Simulation summary

Ba4Na4Se3SF4 (I4mm, No. 107)
functional: Hartree-Fock
remark: doubtful: it includes the strain energy of another functional's geometry
enthalpy of mixing ΔH_mix from the P4/nmm end members BaNaSeF and BaNaSF: 1.961 meV per atom

Sc4As3Se (Pm-3m, No. 221)
functional: LDA
mean atomic volume: 19.2 Å3/atom